DFT results

r2SCAN predicts that rocksalt CsH has a calculated energy gap of 2.68 eV. When it is measured, the band gap is 4.4 eV (at zero pressure).
G0W0 with spin-orbit coupling predicts that CdSnP$_{2}$ chalcopyrite has a calculated energy gap of 1.11 eV. In experiments on CdSnP2 (I-42d), the band gap is 1.2 eV.